Computed values

formula, space group, functional, resistivity at 300 K [μΩ cm]
SrPd2P2, I4/mmm, GGA-PBEsol, 19.6
Hg₂Sr₂I, "P6₃/mmc, no. 194", GGA-PBEsol, 54.0
RuRbAs, "P4/nmm, no. 129", r²SCAN, 34.8
Li2PdPtH2, Pmmm, r²SCAN, 3.5
ordered Sr₀.₅Ca₀.₅Cu, "P6̄m2, no. 187", r²SCAN, 12.1
B2 AuLu, "Pm3̄m, no. 221", r²SCAN, 18.2
PdY, "Cmcm, no. 63", r²SCAN, 15.4
Rh₂RuHf₂Mg, "P4/mmm, no. 123", GGA-PBEsol, 22.1
CaCu, Cmcm, r²SCAN, 9.4
Al₄Ni₃Li, "P4/mmm, no. 123", r²SCAN, 10.2
RbAlSn, P4/nmm, r²SCAN, 64.4
yttrium monotelluride, "P6₃/mmc, no. 194", GGA-PBEsol, 45.7